DFT results

Formula  System  Theory  Remark  W character of the CBM [%]  Spin splitting at the bottom of the conduction band (E_minority − E_majority) [eV]
Zn2SnO4 (P4122) containing 7.7×10²⁰ cm⁻³ substitutional W on Sn sites (6.25% site fraction)  periodic array of neutral dopants, at the undoped r2SCAN lattice, no spin-orbit coupling  LAK on r²SCAN geometries  not checked against measurements; dopant states pin the Fermi level, so the carrier count is an estimate  1.0  0.008